According to DFT (r2SCAN), the Be-Zn pair (Be(Ga)–Zn(Ga)) in wurtzite GaN (most stable configuration of each charge state) (remark: the pair may not be bound; not checked against measurements) has a relaxation volume (charge -2, Fermi level at the valence band top) of -4.8 Å³, a relaxation volume (charge -2, Fermi level at the conduction band bottom) of -16.3 Å³, a slope of the formation energy with tensile biaxial strain in the (001) plane (charge -2, Fermi level at the valence band top) of 148 meV/%, a slope of the formation energy with tensile strain under uniaxial stress along [100] (charge -2, Fermi level at the valence band top, minimum over orientations) of 46 meV/% and a slope of the formation energy with tensile strain under uniaxial stress along [100] (charge -2, Fermi level at the valence band top, maximum over orientations) of 53 meV/%. According to hybrid DFT (HSE06), a Be interstitial in C-type Y2O3 (lowest-energy structure on the migration pathway) (remark: a rival form or path lies close; not checked against measurements) has a relaxation volume (charge +2, Fermi level at the valence band top) of 7.7 Å³ and a relaxation volume (charge +2, Fermi level at the conduction band bottom) of 16.9 Å³.